Computed values

| Formula | Case | Functional | Energy relative to the unstrained cell [meV/atom] | Uniaxial stress, positive in tension [GPa] |
|---|---|---|---|---|
| β-Li₃Sb | +0.5% [111] uniaxial strain | DFT-LDA | 0.093 | 0.540 |